Calculated properties

## adsorbate-free Mo(110), surface Mo atom (bonded to H and 10 Mo, and to C of the adsorbate; level with the adsorbate-free surface's top heavy atom) beside intact adsorbed butanal, at a coverage of 0.89/nm²
RPBE ΔSCF on r2SCAN+rVV10 geometries results
remark: its lab check passed, but had no case like this
Mo 3d5/2 core-electron binding energy (CEBE) from E_F on a scale anchored to one measured line: 227.69 eV
XPS chemical shift of Mo 3d5/2 from the substrate component: -0.21 eV